{"formula": "NdPt2Si2", "sg": "P4/nmm", "xc": "r2SCAN", "real part of the dielectric function at 633 nm": -1.6, "ε2 at 633 nm": 11}
{"formula": "Ba2NiTcO6", "sg": "R-3m", "xc": "r2SCAN+U", "volume [Å3/atom]": 13.5}
{"formula": "Rb3PrO3", "sg": "Imma", "xc": "r2SCAN", "remark": "4f levels left out", "energy above the convex hull [meV atom⁻¹]": 33, "density [g/cm3]": 4.45}
{"formula": "full-Heusler ScCo2Sn", "xc": "r2SCAN", "NN Co–Sn separation [Å]": 2.69, "NN Sc–Co separation [Å]": 2.69}
{"formula": "Fe2ZrAl", "sg": "Fm-3m", "xc": "r2SCAN", "reflectance at 450 nm [%]": 50, "reflectance at 550 nm [%]": 42, "reflectance at 633 nm [%]": 51, "reflectance at 650 nm [%]": 51}
{"formula": "Rh4CuZn3", "sg": "I4/mmm", "xc": "r2SCAN", "formation energy per atom [eV/atom]": -0.28}
{"formula": "Ti6WCo5", "sg": "Immm", "xc": "r2SCAN", "volume [Å3/atom]": 13.8}
{"formula": "MoPt2Ge2Si", "sg": "Pmc2_1", "xc": "r2SCAN", "real part of the dielectric function at 633 nm": 13, "ε2 at 633 nm": 19}
{"formula": "SrCaPd4", "sg": "F-43m", "xc": "r2SCAN", "principal component of the electric field gradient at the strontium site [×10²¹ V/m²]": 0.00, "principal component of the electric field gradient at the calcium site [×10²¹ V/m²]": 0.00, "principal component of the electric field gradient at the palladium site [×10²¹ V/m²]": -11.2, "EFG asymmetry (Pd)": 0.00, "Pd NQCC (absolute value) [MHz]": 178, "Pd NQR frequency ν_NQR (highest line) [MHz]": 53.5}
{"formula": "Y5SiTe4", "sg": "I4/m", "xc": "r2SCAN+rVV10", "real part of the dielectric function at 633 nm": 6.4, "ε2 at 633 nm": 5.2}
{"formula": "CsSbO2", "sg": "C2/c", "xc": "r2SCAN", "energy spacing of the two uppermost valence bands [eV]": 0.97}
{"formula": "Ta4CrSi3", "sg": "I4/mcm", "xc": "r2SCAN", "Fermi-level DOS projected onto Ta 5d orbitals (per eV per Ta atom)": 0.56, "Fermi-level DOS projected onto Cr 3d orbitals (per eV per Cr atom)": 0.61, "Fermi-level DOS projected onto Si 3p orbitals (per eV per Si atom)": 0.12}
{"formula": "Li2TeO3", "sg": "P-1", "xc": "r2SCAN+rVV10", "Te 5s orbital occupancy per atom": 1.2, "occupied Te 5s band centre relative to the VBM [eV]": -7.80, "Te 5p orbital occupancy per atom": 2.0, "occupied Te 5p band centre relative to the VBM [eV]": -3.78, "O 2p orbital occupancy per atom": 5.1, "occupied O 2p band centre relative to the VBM [eV]": -2.06}
{"formula": "C6H13N3O11P2Zn2", "sg": "P-1", "xc": "r2SCAN+rVV10", "formation energy per atom [eV/atom]": -1.03}
{"formula": "Sr2AcAlO5", "sg": "I4/mcm", "xc": "r2SCAN shifted to the HSE06 gap", "refractive index in the long-wavelength limit": 1.88, "high-frequency dielectric constant ε∞": 3.53, "index of refraction n for 589 nm light": 1.91, "double refraction at long wavelengths": 0.006, "birefringence at a wavelength of 589 nm": 0.007, "Abbe coefficient": 50}
{"formula": "Sc6MnIn2", "sg": "P-62m", "xc": "r2SCAN", "d ln μ/d ln V of the magnetic moment μ": 0.52, "incompressibility K [GPa]": 66.0}
{"formula": "NbFeRuZn", "sg": "I-4m2", "xc": "r2SCAN", "unscreened free-electron (Drude) plasma energy [eV]": 2.61, "minimum Drude plasma frequency over polarization directions [eV]": 2.52, "energy of the lowest plasmon mode [eV]": 15.48, "solar absorptivity of the opaque material [%]": 41, "VLT (10 nm film) [%]": 19, "width of the hyperbolic frequency range [eV]": 0.00}
{"formula": "CaNiVO(PO4)2", "sg": "Pnma", "xc": "r2SCAN+U", "mean combined spin moment of each Ni atom and the polarization it induces [μB]": 2, "mean combined spin moment of each V atom and the polarization it induces [μB]": 1}
{"formula": "Na3Tb2TmS6", "sg": "C2/m", "xc": "r2SCAN shifted to the HSE06 gap", "refractive index along c* at a wavelength of 589 nm": 2.22, "refractive index along the a axis at 589 nm": 2.37, "refractive index along the b axis at 589 nm": 2.37}
{"formula": "La2Pt4Sn3Ge", "sg": "P-4m2", "xc": "r2SCAN", "ratio of absorption cross-section to particle volume for a small sphere suspended in water at wavelengths of 400 to 700 nm [μm²/μm³]": 22, "ratio of absorption cross-section to particle volume for a small sphere suspended in water at wavelengths of 700 to 1350 nm [μm²/μm³]": 6.7}
{"formula": "TlSr2Cu2AmO7", "sg": "Pmm2", "xc": "r2SCAN+U", "net magnetization [μB per atom]": 0.00}
{"formula": "Ge2Nb2O7", "sg": "P2_1", "xc": "r2SCAN", "density [g/cm3]": 4.88}
{"formula": "PrNdO2(CN2)", "sg": "P3m1", "xc": "r2SCAN shifted to the HSE06 gap", "RI at 589 nm (polarization ⊥ c)": 1.89, "refractive index for 589 nm light polarised parallel to the c-axis": 2.22}
{"formula": "Sr2La3PaN6", "sg": "C2/m", "xc": "r2SCAN", "NN Pa–N separation [Å]": 2.35, "NN La–N separation [Å]": 2.49, "NN Sr–N separation [Å]": 2.74}
{"formula": "Ag2MgTeS4", "sg": "Imma", "xc": "r2SCAN", "interband ε2 at 3 eV": 13, "interband ε2 at 5 eV": 5.3}
{"formula": "RbSbO(OH)4", "sg": "P-1", "xc": "r2SCAN with spin–orbit coupling", "VB spin splitting [meV]": 0.00, "valence-band spin-splitting strength αv [eV Å]": 0.00, "conduction-band spin splitting [meV]": 0.00, "conduction-band spin-splitting coefficient α [eV Å]": 0.00}
{"formula": "K2RaTa2O7", "sg": "I4/mmm", "xc": "r2SCAN with spin–orbit coupling", "VB spin splitting [meV]": 0.00, "valence-band spin-splitting strength αv [eV Å]": 0.00, "conduction-band spin splitting [meV]": 0.00, "conduction-band spin-splitting coefficient α [eV Å]": 0.00}
{"formula": "YCo2Si4", "sg": "Pnma", "xc": "r2SCAN", "average Bader charge of Y [e]": 1.58, "average Bader charge of Co [e]": -0.89, "average Bader charge of Si [e]": 0.05}
{"formula": "CaLaY2Fe", "sg": "P4/mmm", "xc": "r2SCAN", "d ln μ/d ln V of the magnetic moment μ": 2.54, "incompressibility K [GPa]": 33.0}
{"formula": "SrIn2Cl4", "sg": "C2/m", "xc": "r2SCAN+rVV10", "In 5s orbital occupancy per atom": 1.9, "occupied In 5s band centre relative to the VBM [eV]": -2.20, "In 5p orbital occupancy per atom": 0.8, "Cl 3p orbital occupancy per atom": 5.6, "occupied Cl 3p band centre relative to the VBM [eV]": -2.74}
{"formula": "Ca3Pd2Au2", "sg": "C2/m", "xc": "r2SCAN", "interband ε2 at 3 eV": 5.9, "interband ε2 at 5 eV": 6.4}
{"formula": "BaTi3Bi4", "sg": "Fmmm", "xc": "r2SCAN+rVV10", "real part of the dielectric function at 633 nm": -0.09, "ε2 at 633 nm": 19}